With r²SCAN+D3(BJ), we obtain for a 2D form of lead(II) iodide (two layers, parallel, I over I) an IP of 6.5 eV. With LAK, we obtain for Ni2SnBi (space group P-3m1) (4 + 4 superlattice) (remark: doubtful: it includes the strain energy of another functional's geometry) a formation energy per atom of 0.1 eV per atom. Calculations on a 2D form of gallium(II) telluride (two layers, turned 180°, Te over Ga) with HSEsol yield an E_vac − E_CBM of 3.9 eV. With r2SCAN, we obtain for Th2N2BrCl (space group P21/m) (2 + 2 superlattice) a mass per unit volume of 8.173 g/cm³, an average nearest-neighbor distance of 2.643 Å, a lattice parameter along the a axis of 7.361 Å, a cell length b of 4.093 Å, a c-axis lattice parameter of 8.193 Å and a conventional-cell β of 90.29 degrees.